Q: What does r2SCAN meta-GGA give for the V_O–Sc_Hf pair in hafnium dioxide in Pca21?
A: The metastable double acceptor level (-/2-) above E_v is 4.70 eV and the metastable triple acceptor level (2-/3-) above E_v is 4.74 eV.